ligand redistribution CuI(g) + AlH(CH3)2(g) → CuH(g) + Al(CH3)2I(g) / ωB97X-D3(BJ) / d(Cu–H) of the new bond in the first product: 1.49 Å / BO_Mayer(Cu–H) of the new bond in product 1: 1.02 / partial atomic charge (Hirshfeld) on Cu in product 1: 0.20 e / interatomic distance R(Al-I) of the newly created bond in the second product: 2.47 Å / second-product Mayer bond order for the newly created Al–I bond: 1.13 / net charge on Al in the second product from Hirshfeld population analysis: 0.53 e